Calculated properties

initially clean β-Si3N4(10-10) with 1.5 H/nm² adsorbed, lateral cell area of 1.32 nm² | HSE06//r2SCAN+rVV10 | E_VBM − E_vac for the upper half of the slab: -5.64 eV | conduction band minimum of the slab's upper half relative to vacuum: -2.67 eV